DFT results

crystal, symmetry, case, theory, remark, result
α-Al2O3, "R-3c, No. 167", "gallium–silicon defect pair (GaAl–SiAl), defect charge of -1", r²SCAN, -, average Bader charge of 3 O atoms 1.6 Å from the defect center -1.65 e; average Bader charge of 3 O atoms 2.7 Å from the defect center -1.64 e; average Bader charge of 3 O atoms 3.0 Å from the defect center -1.67 e; average Bader charge of 3 Al atoms 3.0 Å from the defect center 2.52 e; average Bader charge of 2 Al atoms 3.8 Å from the defect center 2.52 e; average Bader charge of 2 O atoms 4.3 Å from the defect center -1.69 e
hydroxylated w-ZnO(0001) with a bridging OH coverage of 5.6 nm⁻², -, "surface O atom (bonded to 3 Zn, and to In of the adsorbate; level with the adsorbate-free surface's top heavy atom) beside the adsorbed product of the step O-H* + InMe2(dmp) → O-InMe(dmp)* + CH4 (dmp = 3-dimethylaminopropyl), adsorbed at an areal density of 0.92/nm²", r2SCAN on r2SCAN+rVV10 geometries, the slab has an unscreened polarization field; the product may have lower forms, "Bader effective charge of oxygen in the ground state -1.26 e; final-state partial charge on O from Bader analysis, including the charge of the core hole -0.81 e"
monoclinic HfO2, -, "calcium–fluorine defect pair (CaHf–FO), O site (3 × Hf, 2.04–2.14 Å), q = -1", r²SCAN, -, "QTAIM charge of a single O atom 3.5 Å away from the defect centre -1.30 e; Bader charge on a single O atom at 3.6 Å from the defect centre, the lower of 2 distinct values there -1.36 e; net Bader charge of one oxygen atom located 3.6 Å from the center of the defect, for the higher-valued of 2 kinds of site there -1.30 e"
bixbyite In2O3, Ia-3, "Hf on In's site next to Zn on In's site, charge 0, on the In site with 6 O at 2.13 to 2.23 Å and the In site with 6 O at 2.18 Å", r²SCAN, -, QTAIM charge of a single O atom 3.5 Å away from the defect centre -1.28 e; QTAIM charge of a single O atom 3.6 Å away from the defect centre -1.28 e; QTAIM charge of a single O atom 3.7 Å away from the defect centre -1.33 e; average Bader charge of 2 In atoms 4.3 Å from the defect center 1.93 e; QTAIM charge of a single In atom 4.9 Å away from the defect centre 1.93 e
"hydroxylated β-Ga2O3(010), with 5.8 terminal OH and 5.8 bridging OH per nm²", -, "O atom (in HO2; bonded to O, and to Ga of the surface; accepting an H bond from O) of the adsorbed product of the step OH* + H2O2 → OOH* + H2O, coverage 0.73 per nm²", r2SCAN on r2SCAN+rVV10 geometries, the product may have lower forms, Bader effective charge of oxygen in the ground state -0.64 e
cubic Y2O3, "Ia-3, No. 206", "silicon–vacancy defect pair (SiY–VO), Y site (6 × O, 2.25–2.33 Å), q = +1", r²SCAN, -, average Bader charge of 2 O atoms 4.6 Å from the defect center -1.47 e; QTAIM charge of a single Y atom 5.0 Å away from the defect centre 2.20 e
monoclinic ZrO2, P21/c, "Ge on Zr's site next to Hf on Zr's site, charge 0", r²SCAN, -, average Bader charge of 2 O atoms 3.0 Å from the defect center -1.35 e; average Bader charge of 2 O atoms 3.3 Å from the defect center -1.34 e; QTAIM charge of a single Zr atom 3.3 Å away from the defect centre 2.67 e; QTAIM charge of a single Zr atom 3.6 Å away from the defect centre 2.67 e; QTAIM charge of a single O atom 3.7 Å away from the defect centre -1.36 e; QTAIM charge of a single O atom 4.3 Å away from the defect centre -1.30 e
(101) face of alpha-cristobalite SiO2 carrying 4.9 hydroxyls per square nanometre as single silanols, -, "surface O atom (bonded to Si, and to Ga of the adsorbate; 0.4 Å below the adsorbate-free surface's top heavy atom) beside the adsorbed product of the step O-GaEt2* + NH3 → O-GaEt(NH2)* + C2H6 (earlier: GaEt3 binds at O-H and loses Et as C2H6), adsorbed at an areal density of 0.61/nm²", r2SCAN on r2SCAN+rVV10 geometries, the product may have lower forms, "Bader effective charge of oxygen in the ground state -1.50 e; final-state partial charge on O from Bader analysis, including the charge of the core hole -0.85 e"
bare hexagonal La2O3(0001), -, "O atom (bonded to H and C, and to 2 La of the surface) of intact adsorbed HCOOH, coverage 0.83 per nm²", r2SCAN on r2SCAN+rVV10 geometries, "at best metastable, as a reacted form is lower; a bond of the surface opens; a little less sure, as it converged slowly", "final-state partial charge on O from Bader analysis, including the charge of the core hole -0.93 e; adsorbate's uptake of Bader electrons in response to core ionisation (overstates the charge transfer) 0.26"
zircon-type HfSiO4, -, "titanium–vacancy defect pair (TiHf–VHf), charge -2, atom: O with 1 O at 1.49 Å and 1 Si at 1.70 Å, 1.8 Å from the defect", r²SCAN, -, ground-state partial charge on oxygen from Bader analysis -0.77 e; defect-induced change in the Bader charge on oxygen 0.71 e
clean rutile SnO2(110), -, "surface O atom (bonded to 2 Sn, and to Hf of the adsorbate; 0.1 Å above the adsorbate-free surface's top heavy atom) beside reacted HfCp(NMe2)3 (split into C9H17HfN2 (on O) and C2H6N (on Sn)), adsorbed at an areal density of 0.78/nm²", r2SCAN on r2SCAN+rVV10 geometries, other products may be lower, "Bader effective charge of oxygen in the ground state -1.30 e; final-state partial charge on O from Bader analysis, including the charge of the core hole -0.81 e"
(111) surface of iridium with 25% of its fcc hollows occupied by oxygen in a 2×2 superstructure, -, "surface O atom (bonded to Ir, and to Al of the adsorbate; 0.9 Å above the adsorbate-free surface's top heavy atom) beside reacted AlH3(NMe3) (split into C3H11AlN (on Ir and O) and H (on Ir)), adsorbed at an areal density of 0.98/nm²", r2SCAN on r2SCAN+rVV10 geometries, other products may be lower, "Bader effective charge of oxygen in the ground state -1.23 e; final-state partial charge on O from Bader analysis, including the charge of the core hole -0.82 e"
MgO, -, "aluminum–sodium defect pair (AlMg–NaMg), charge 0, atom: O with 1 Al at 1.94 Å, 4 Mg at 2.02 to 2.27 Å and 1 Na at 2.22 Å, 1.9 Å from the defect", r²SCAN, -, ground-state partial charge on oxygen from Bader analysis -1.67 e; defect-induced change in the Bader charge on oxygen 0.00 e
rutile GeO2, -, "silicon–silicon defect pair (SiGe–SiGe), defect charge of 0", r²SCAN, -, QTAIM charge of a single O atom 3.5 Å away from the defect centre -1.39 e; QTAIM charge of a single Ge atom 3.9 Å away from the defect centre 2.57 e; QTAIM charge of a single Ge atom 4.7 Å away from the defect centre 2.58 e
(001)-oriented anatase TiO2 after surface hydroxylation (4.7 × 10¹⁴ terminal OH groups/cm²), -, "surface O atom (bonded to Ti, and to Ti of the adsorbate; 0.4 Å above the adsorbate-free surface's top heavy atom) beside the adsorbed product of the step O-Ti(C5Me5)(OMe)2* + H2O → O-Ti(C5Me5)(OH)(OMe)* + MeOH (earlier: Ti(C5Me5)(OMe)3 binds at O-H and loses OMe as MeOH), adsorbed at an areal density of 0.78/nm²", r2SCAN on r2SCAN+rVV10 geometries, the real surface's full reconstruction is left out; the product may have lower forms, "Bader effective charge of oxygen in the ground state -1.11 e; final-state partial charge on O from Bader analysis, including the charge of the core hole -0.71 e"
clean Al(111), -, "O atom (in C5H7CuO2; bonded to C, and to Al of the surface) of the adsorbed product of the step Cu(acac)2 → Cu(acac)* + acac*, adsorbed at an areal density of 0.91/nm²", r2SCAN on r2SCAN+rVV10 geometries, the product may have lower forms, "Bader effective charge of oxygen in the ground state -1.39 e; final-state partial charge on O from Bader analysis, including the charge of the core hole -0.85 e; adsorbate's uptake of Bader electrons in response to core ionisation (overstates the charge transfer) 0.74"
bare (001) surface of C54-TiSi2, -, "O atom (bonded to 2 Si and Ti of the surface) of reacted SO2 (split into 2 × O (on Si and Ti) and S (on Si and Ti)), adsorbed at an areal density of 0.64/nm²", r2SCAN on r2SCAN+rVV10 geometries, "the thin slab distorts; the surface is metastable, as it has a lower form; other products may be lower", "Bader effective charge of oxygen in the ground state -1.61 e; final-state partial charge on O from Bader analysis, including the charge of the core hole -1.02 e; adsorbate's uptake of Bader electrons in response to core ionisation (overstates the charge transfer) 0.41"
HfZrO4, Pc, "N on O's site next to Ta on Hf's site, polar orthorhombic phase, Hf and Zr in alternate (001) planes, charge +2, on the O site with 2 Hf at 2.04 to 2.13 Å and 1 Zr at 2.17 Å, atom: O with 1 N at 1.55 Å, 1 Ta at 1.97 Å and 1 Zr at 2.23 Å, 1.5 Å from the defect", r²SCAN, -, ground-state partial charge on oxygen from Bader analysis -0.90 e; defect-induced change in the Bader charge on oxygen 0.42 e
Ti3AlC(001)–amorphous HfO2–Ti3AlC(001) junction, -, O atom (bonded to 1 Al at 1.79 Å and 2 Hf at 2.03 to 2.11 Å; bonded to the added Al; 4.4 Å into the amorphous HfO2 from the electrode's outer plane) at Al on Hf's site (2.9 Å into the amorphous HfO2 from the electrode's outer plane) in a stack, r²SCAN, one small model of the interface; includes a wider rearrangement of the stack; the stack's own moments are left out, Bader atomic charge QB(O) in the electronic ground state -1.49 e
0.5 ML O(3-fold hollow)/Mo(110)-(2×1), -, "O atom (bonded to Mo, and to 3 Mo of the surface) of intact adsorbed MoOCl4, adsorbed at an areal density of 0.89/nm²", r2SCAN on r2SCAN+rVV10 geometries, "partly dissociated, with a bond stretched by over 18%; at best metastable, as a reacted form is lower", "Bader effective charge of oxygen in the ground state -1.15 e; final-state partial charge on O from Bader analysis, including the charge of the core hole -0.79 e; adsorbate's uptake of Bader electrons in response to core ionisation (overstates the charge transfer) 0.74"
"Si(100)-(2×1), with one OH and one H on each dimer, and every OH on the same side of the row", -, "surface O atom (bonded to H and Si, and to Al of the adsorbate; donating an H bond to O; level with the adsorbate-free surface's top heavy atom) beside intact adsorbed AlMeCl2, coverage 0.85 per nm²", r2SCAN on r2SCAN+rVV10 geometries, "the surface is metastable, as it has a lower form", "Bader effective charge of oxygen in the ground state -1.61 e; final-state partial charge on O from Bader analysis, including the charge of the core hole -0.98 e"
clean GaAs(110) slab, -, "O atom (bonded to Ga and As of the surface; accepting an H bond from O) of reacted H2O2 (split into H2O (on Ga) and O (on As and Ga)), adsorbed at an areal density of 0.74/nm²", r2SCAN on r2SCAN+rVV10 geometries, other products may be lower, "Bader effective charge of oxygen in the ground state -1.20 e; final-state partial charge on O from Bader analysis, including the charge of the core hole -0.76 e; adsorbate's uptake of Bader electrons in response to core ionisation (overstates the charge transfer) 0.53"
BP, F-43m, "O on P's site at the coherent twin boundary on (111), a rotation twin, charge +1", r²SCAN, -, "Bader charge on O at the site closest to the fault plane -1.50 e; distance between oxygen and its closest atom, for O on the site nearest the fault plane 1.658 Å; net atomic charge of O from Bader analysis, far from the fault -1.50 e; shortest interatomic distance to O at a site far from the fault 1.668 Å"
rhombohedral LaAlO3, R-3c, "interstitial H next to interstitial H, charge 0", r²SCAN, -, average Bader charge of 2 O atoms 2.0 Å from the defect center -1.52 e; average Bader charge of 2 O atoms 2.1 Å from the defect center -1.54 e; average Bader charge of 2 La atoms 2.1 Å from the defect center 2.11 e; average Bader charge of 4 Al atoms 2.7 Å from the defect center 2.52 e; average Bader charge of 2 O atoms 3.1 Å from the defect center -1.55 e; average Bader charge of 2 O atoms 3.3 Å from the defect center -1.55 e
buckled-dimer Si0.5Ge0.5(100)p(2×2) surface without adsorbates, -, "O atom (bonded to 2 O) of intact adsorbed O3, adsorbed at an areal density of 0.82/nm²", r2SCAN on r2SCAN+rVV10 geometries, "one random arrangement of the alloy; at best metastable, as a reacted form is lower; less sure, as electrons probably drifted into a level that the hole pulls down", "final-state partial charge on O from Bader analysis, including the charge of the core hole -0.03 e; adsorbate's uptake of Bader electrons in response to core ionisation (overstates the charge transfer) 0.65"
bare (10-10) face of beta-Si3N4, -, "O atom (in C2H3O2; bonded to C, and to Si of the surface; one of 2 alike) of reacted acetic acid (split into C2H3O2 (on Si) and H (on N)), adsorbed at an areal density of 0.76/nm²", r2SCAN on r2SCAN+rVV10 geometries, "other products may be lower; less sure, as electrons probably drifted into a level that the hole pulls down", "final-state partial charge on O from Bader analysis, including the charge of the core hole -0.79 e; adsorbate's uptake of Bader electrons in response to core ionisation (overstates the charge transfer) 0.24"
one additional O atom incorporated in an amorphous Zr41Si11N48 matrix, -, "in one cell, at the highest saddle of the easiest endless path, with nearby atoms Zr 2.04, Zr 2.06, Si 2.36 Å away", r²SCAN, a learned potential made the glass, QTAIM charge on O -1.30 e; approximate partial atomic volume of oxygen 1.9 Å3; maximum host-atom displacement (N atom) 0.42 Å
wurtzite BeO, P63mc, "B on Be's site next to interstitial H, charge -2", r²SCAN, -, average Bader charge of 2 O atoms 1.8 Å from the defect center -1.69 e; QTAIM charge of a single Be atom 2.0 Å away from the defect centre 1.67 e; QTAIM charge of a single O atom 2.1 Å away from the defect centre -1.69 e; QTAIM charge of a single O atom 2.3 Å away from the defect centre -1.68 e; QTAIM charge of a single Be atom 2.4 Å away from the defect centre 1.71 e; QTAIM charge of a single Be atom 2.5 Å away from the defect centre 1.72 e
bare Ta(110), -, "O atom (in C5MoO5; bonded to C; one of 2 alike) of the adsorbed product of the step Mo(CO)6 → Mo(CO)5* + CO*, coverage 0.81 per nm²", r2SCAN on r2SCAN+rVV10 geometries, the product may have lower forms, Bader effective charge of oxygen in the ground state -1.13 e; range of initial-state O 1s core-level shifts among like atoms (max − min) 0.28 eV
romarchite (SnO), -, "yttrium–vacancy defect pair (YSn–VSn), defect charge of -1", r²SCAN, -, "net Bader charge of one oxygen atom located 4.2 Å from the center of the defect, for the higher-valued of 2 kinds of site there -1.29 e; QTAIM charge of a single O atom 4.5 Å away from the defect centre -1.36 e; QTAIM charge of a single Sn atom 4.5 Å away from the defect centre 1.33 e; QTAIM charge of a single O atom 4.9 Å away from the defect centre -1.31 e"
clean W(110), -, "O atom (in C5H7O2; bonded to C, and to 2 W of the surface) of the adsorbed product of the step Cu(acac)2 → Cu(acac)* + acac*, adsorbed at an areal density of 0.88/nm²", r2SCAN on r2SCAN+rVV10 geometries, the product may have lower forms, "Bader effective charge of oxygen in the ground state -1.18 e; final-state partial charge on O from Bader analysis, including the charge of the core hole -0.76 e; adsorbate's uptake of Bader electrons in response to core ionisation (overstates the charge transfer) 0.68"
amorphous InGaZnO4 surface with OH at an areal density of 6.9 nm⁻², -, "surface O atom (bonded to Ga and In, and to Ta of the adsorbate; 0.4 Å below the adsorbate-free surface's top heavy atom) beside the adsorbed product of the step O-H* + O-Ta(NtBu)(NEt2)2* → (O)2Ta(NtBu)(NEt2)* + HNEt2 (earlier: Ta(NtBu)(NEt2)3 binds at O-H and loses NEt2 as HNEt2), adsorbed at an areal density of 0.86/nm²", r2SCAN on r2SCAN+rVV10 geometries, "one small patch, and a learned potential made the glass; the surface is metastable, as it has a lower form; the product may have lower forms", "Bader effective charge of oxygen in the ground state -1.27 e; final-state partial charge on O from Bader analysis, including the charge of the core hole -0.79 e"